First-principles data

| Formula | Space group | Theory | Remark | Result |
|---|---|---|---|---|
| Ca<sub>2</sub>C<sub>2</sub>H | C2/c, #15 | r2SCAN | - | electric field gradient (EFG) V<sub>zz</sub> at calcium nuclei -2.39 ×10²¹ V/m²; EFG asymmetry (Ca) 0.72; Ca quadrupolar coupling constant C<sub>Q</sub> (absolute value) 2.36 MHz; highest Ca NQR frequency 0.478 MHz; electric field gradient (EFG) V<sub>zz</sub> at carbon nuclei -6.06 ×10²¹ V/m²; EFG asymmetry (C) 0.12 |
| ZrTiSn | P-62m | r2SCAN | - | minimum Ti–Sn interatomic distance 2.72 Å; minimum Zr–Sn interatomic distance 2.99 Å |
| Ca3YAl8 | P3m1 | r2SCAN | - | energy width ΔE of the hyperbolic window 0.00 eV; avg. Im ε<sub>inter</sub> for λ from 800 to 2500 nm 43 |
| YIr2P2 | P4/nmm | r2SCAN | metallic, and in good metals electrons carry most of the heat | B/G 2.77; longitudinal elastic wave velocity (v<sub>l</sub>) 5.19 km s⁻¹; transverse sound velocity 2.56 km s⁻¹; average sound velocity 2.88 km s⁻¹; Θ<sub>D</sub> 340 K; minimal lattice thermal conductivity (k<sub>min</sub>) 0.90 W/mK |
| CsYCdBr<sub>6</sub> | P312, #149 | r2SCAN+rVV10 | - | elastic modulus c<sub>11</sub> 27.2 GPa; elastic modulus c<sub>12</sub> 14.3 GPa; elastic modulus c<sub>13</sub> 12.0 GPa; elastic modulus c<sub>33</sub> 12.3 GPa; elastic modulus c<sub>44</sub> 6.4 GPa; elastic modulus c<sub>15</sub> -3.7 GPa |
| Ba<sub>3</sub>Au<sub>2</sub>Sb<sub>2</sub> | C2/m, #12 | r2SCAN+rVV10 | - | ρλ along the worst axis 109 ×10⁻¹⁶ Ω m² |
| Ba<sub>2</sub>ZnP<sub>2</sub> | Ibam, #72 | r2SCAN+rVV10 | - | m<sub>e</sub>* (DOS) 0.55 m_e; N<sub>C</sub> (300 K) 1e+19 cm^-3; ΔE to next CB 0.11 eV; hole effective mass m<sub>h</sub>* 0.55 m_e; DOS effective mass m*<sub>DOS</sub> (holes) 2.8 m_e; effective DOS N<sub>v</sub> (T = 300 K) 1.2e+20 cm^-3 |
| Hg<sub>3</sub>ZrO<sub>2</sub>F<sub>6</sub> | P-3m1, #164 | r2SCAN+rVV10 | - | m<sub>e</sub>* (DOS) 0.70 m_e; N<sub>C</sub> (300 K) 1.5e+19 cm^-3; ΔE to next CB 3.12 eV; hole effective mass m<sub>h</sub>* 2.5 m_e; DOS effective mass m*<sub>DOS</sub> (holes) 2.8 m_e; effective DOS N<sub>v</sub> (T = 300 K) 1.2e+20 cm^-3 |
| HgMnGa<sub>4</sub>Se<sub>8</sub> | C2, #5 | r2SCAN+rVV10 | - | calculated smallest direct gap 1.63 eV; calculated fundamental gap including spin–orbit effects 1.53 eV |
| CsNpSbO<sub>6</sub> | Imma, #74 | HSE06 | - | calculated smallest direct gap 2.93 eV |
| Na3CuCl6 | R-3m | r2SCAN+rVV10 | - | hole effective mass in the ab plane 1.2 m_e; m<sub>h</sub>* (∥ c) 1.0 m_e |
| C<sub>2</sub>O<sub>5</sub>F<sub>2</sub> | P4<sub>1</sub>2<sub>1</sub>2, #92 | HSE06 | - | calculated E<sub>g</sub> 7.20 eV |